DFT results

Compound, Space group, System, Method, Remark, Result
Ba2AuInO4, "P4/mmm, no. 123", "neutral antisite In on the Au sublattice, 32-atom cell, from the pure elements", GGA-PBEsol, -, formation energy 0.73 eV
CoCuSnBi, "P3m1, no. 156", -, GGA-PBEsol, -, elastic Debye temperature 266.9 K
NbPt3Al2, "P4/mmm, no. 123", "(101) slab, 10.9 Å film", HSEsol+SOC, doubtful: it includes the strain energy of another functional's geometry, surface energy 2.31 J/m²
Sr6ZnIn, C2/m, "neutral Sr-on-In antisite, 32-atom cell", GGA-PBEsol, "doubtful: the average over energy may be far from the value at the Fermi level itself, and can even change the other way", density of states within about 0.4 eV of the Fermi level 1.033 states/eV per atom
ordered GaP0.75Sb0.25, "P1, no. 1", "Sn-for-Sb substitution, 1 in 4", GGA-PBEsol, -, calculated gap between filled and empty levels 0.000 eV
Pb6SnTe7, "R-3, no. 148", "Cl-for-Te substitution (next to 5 Pb and 1 Sn), 1 in 14", HSE06 hybrid DFT, -, calculated gap between filled and empty levels 0.000 eV
Cs3F2Cl, "P-3m1, no. 164", "(11-20) slab, 11.0 Å film", TM, doubtful: it includes the strain energy of another functional's geometry, surface energy 0.26 J/m²
ZrTa2Si2, P4/mbm, "W substituting for Zr, 1 in 6", r2SCAN meta-GGA, -, lattice constant a 6.830 Å; lattice constant c 3.482 Å; mean distance from the doped site to its 4 nearest neighbours 2.644 Å; change in volume per atom -1.481 %
Y4PdNi, "C2/c, no. 15", "(001) slab, 7.7 Å film", r2SCAN meta-GGA, -, density of states within about 0.2 eV of the Fermi level 1.141 states/eV per atom
Li2ZnSi, "P-3m1, no. 164", "Ga-for-Zn substitution, 1 in 18", WC, doubtful: it includes the strain energy of another functional's geometry, substitution energy 0.15 eV
GaAlTe3, "Cc, no. 9", "(010) slab, 6.3 Å film", GGA-PBEsol, -, ionization energy 4.98 eV
Y8Bi2TeS5, Immm, -, GGA-PBEsol, -, formation energy -1.64 eV per atom
Cu2ZnSnS4, "Pmn2_1, no. 31", "O-for-S substitution (site 3 of 3), 1 in 16", r2SCAN meta-GGA, -, lattice constant a 7.531 Å; lattice constant b 6.630 Å; lattice constant c 6.257 Å; change in volume per atom -1.519 %
WMoS3Se, -, two-dimensional crystal, GGA-PBEsol, doubtful, ionization energy 5.89 eV
HfZr2S3Se3, "R3, no. 146", -, rVV10, -, lowest optical phonon at the zone centre (negative if imaginary) 56.13 cm⁻¹
SrBiO2Br, "P2_1/m, no. 11", -, mBEEF, doubtful: it includes the strain energy of another functional's geometry, formation energy -2.14 eV per atom